When an added Y atom in a-Ti$_{42}$Si$_8$N$_{50}$ (largest-void insertion with ionic relaxation, mean of the per-site values) is calculated with r2SCAN (remark: a learned potential made the glass), the net atomic charge of Y from Bader analysis, saddle point of the easiest hop is 1.90 e, the Bader volume of Y at the saddle point of the lowest-barrier hop is 13.6 Å3, the magnetic moment of Y at the saddle point of the lowest-barrier hop is 0 Bohr magnetons and the d$_{NN}$(Y) at the saddle point of the lowest-barrier hop is 2.18 Å.

We ran r2SCAN on rhodium monosilicide (space group P2$_1$3, cubic) (B20 structure, tension along [100], transverse stresses relaxed) and found that its ε$_{trans}$ along [010] at ε$_{axial}$ = +1% is -0.3 %, its ε$_{trans}$ along [010] at ε$_{axial}$ = +2.5% is -0.8 %, its ε$_{trans}$ along [010] at ε$_{axial}$ = +3.8% is -1.2 %, its ε$_{trans}$ along [010] at ε$_{axial}$ = +4.4% is -1.3 %, its ε$_{trans}$ along [010] at ε$_{axial}$ = +5% is -1.5 % and its ε$_{trans}$ along [010] at ε$_{axial}$ = +5.4% is -1.6 %.

We ran r2SCAN on an O atom (bonded to 2 In and 1 Zn; to 2 In and 2 Zn without the defect; 3.99 Å from the defect) at an O vacancy (charge +2; the missing O was bonded to 3 In and 1 Zn; nearest metals In at 2.3 Å, In at 2.3 Å, In at 2.6 Å, Zn at 2.7 Å and In at 3.3 Å) in amorphous In-Zn oxide (In:Zn = 2:1) (remark: such values missed their lab check; a learned potential made the glass; includes a lasting rearrangement of the glass) and found that its ¹⁷O NMR quadrupolar coupling parameter C_Q is 5.14 MHz and its EFG asymmetry parameter η is 0.41.

We ran HSE06 on interstitial hydrogen close to the interface of SiO$_2$ with the (11$\bar{2}$0) face of 4H-SiC (1.5 Å from interface 1 inside 4H-SiC, 1 C + 1 Si bonds in charge state +1, 2 Si bonds in charge state -1) (remark: one site in one model; this method missed its lab check) and found that its effective correlation energy U (negative for negative-U behavior), charge state 0 is -0.30 eV.

We ran DD-RSH-CAM on interstitial Pd in Zn4SeS3 (space group P-43m) (an ordered alloy) (remark: a lower state may be missing; this method missed its lab check on levels) and found that its zero-phonon line (ZPL) for electron capture at q = +1 is 2.20 eV, its Franck–Condon shift for electron capture at charge +1 is 0.72 eV, its PL band maximum ħω_max for radiative capture of a CBM electron in charge state +1 is 1.48 eV and its FWHM at 300 K of the luminescence from electron capture by a centre of charge +1 is 0.46 eV.

When the Li-Sn pair ($\mathrm{Li_{Ga}}$–$\mathrm{Sn_{Ga}}$) in gallium mononitride (charge 0, spin 1/2, about C1 symmetry, nucleus: Ga with 4 N at 1.92 to 1.95 Å, 1.94 Å from the atom with the most spin) is calculated with r2SCAN on HSE06 geometries (remark: the isotropic part lacks core polarization; in a test radical the isotropic part was over 25% off the all-electron value), the isotropic hyperfine parameter a(⁶⁹Ga) is -103 MHz and the anisotropic part (A∥ − a$_{iso}$)/2 of the ⁶⁹Ga hyperfine interaction is -0.71 MHz.

We ran r2SCAN on interstitial N in rutile SnO2 (space group P42/mnm) (in the lowest form on its migration path) (remark: a rival form or path lies close; not checked against measurements) and found that its charge-state +1 relaxation volume, Fermi level pinned to the valence band edge is 9.1 Å3 and its V$_{rel}$ (q = +1, E$_F$ = CBM) is 17.7 Å3.

We ran r2SCAN on HSE06 geometries on Li incorporated on the Ga sublattice ($\mathrm{Li_{Ga}}$) in beta-gallium sesquioxide (charge 0, spin 1, on the Ga site with 4 O at a mean 1.84 Å, about C1 symmetry, nucleus: O with 3 Ga at 1.85 to 2.00 Å, 4.93 Å from the atom with the most spin) and found that its ¹⁷O nuclear quadrupole coupling e²Qq/h is 2.81 MHz and its net spin within the atom's Voronoi cell is 0.156 electrons.